- Al3GaSb2As2 [Fmm2]: PBE (remark: doubtful) electron effective mass m* 0.07 m_0
- antifluorite dirubidium selenide: r²SCAN electron effective mass m* 0.33 m_0